Simulation summary

AgHg2AlSe4 [I-42m] by PET-OMAD-S (machine-learned potential) => frequency of the lowest Γ-point optical mode (negative values denote imaginary frequencies) 21.27 cm^-1, isotropic average of the lattice thermal conductivity tensor at room temperature 0.564 W/m-K, κph(300 K) perpendicular to the c axis 0.599 W/m-K, lattice thermal conductivity κL along c at room temperature 0.494 W/m-K, directionally averaged lattice thermal conductivity at room temperature without isotope scattering 0.564 W/m-K
magnesium vanadium oxide MgVO₃ [Cmcm, no. 63], -2% strain applied along the [001] axis by GGA-PBEsol => frequency of the lowest Γ-point optical mode (negative values denote imaginary frequencies) 90.60 cm^-1
cadmium mercury zinc sulfide Cd₂Hg₂ZnS₅ [R3m, no. 160], (0001) in-plane biaxial strain of +0.75% by GGA-PBEsol => frequency of the lowest Γ-point optical mode (negative values denote imaginary frequencies) 21.70 cm^-1
MgScZr intermetallic [P3m1, no. 156] by HSE => frequency of the lowest Γ-point optical mode (negative values denote imaginary frequencies) 101.1 cm^-1
cadmium aluminum bismuth oxide Cd₂AlBiO₆ [R3, no. 146] by GGA-PBEsol => frequency of the lowest Γ-point optical mode (negative values denote imaginary frequencies) 87.18 cm^-1
Al₅P₃Sb₂ [R3m, no. 160] by PET-MAD-S 1.6 (machine-learned potential) => frequency of the lowest Γ-point optical mode (negative values denote imaginary frequencies) 43.55 cm^-1
YScO3 [Imma], at 10 GPa by r²SCAN => frequency of the lowest Γ-point optical mode (negative values denote imaginary frequencies) -114.7 cm^-1, mean high-frequency relative permittivity 4.376, directionally averaged long-wavelength refractive index 2.092
CoPSe [P2₁3, no. 198], at the lattice parameters of RhPSe by PET-OMat-S (machine-learned potential) => frequency of the lowest Γ-point optical mode (negative values denote imaginary frequencies) 137.7 cm^-1
ScGe2 [Cmcm], +3.6% uniaxial strain along [001], other dimensions held by DFT-LDA => frequency of the lowest Γ-point optical mode (negative values denote imaginary frequencies) 82.52 cm^-1
In₃Al₃N₂Sb₄ [P3m1, no. 156] by PET-MAD-S 1.6 (machine-learned potential) => frequency of the lowest Γ-point optical mode (negative values denote imaginary frequencies) -129.9 cm^-1
CdZn3O4 [R3m], -1.6% biaxial strain in the (11-20) plane by GGA-PBEsol => frequency of the lowest Γ-point optical mode (negative values denote imaginary frequencies) 36.52 cm^-1
cesium osmium fluoride CsOsF₆ [R-3, no. 148] by HSE => frequency of the lowest Γ-point optical mode (negative values denote imaginary frequencies) 22.65 cm^-1